DFT results

β-Ga2O3 [C2/m], C interstitial defect by r2SCAN -> Bader charge of the C atom (defect charge -1) -0.28 e, Bader charge of the C atom (defect charge -2) -0.60 e
amorphous InZnO_x (In/Zn = 2/1), In atom (bonded to 5 O at 2.04 to 2.21 Å), quenched, defect-free, sample ID 3 by r2SCAN (remark: such values missed their lab check, which had only other elements; a learned potential made the glass) -> quadrupole coupling C_Q of ¹¹⁵In 359 MHz, field-gradient asymmetry η 0.31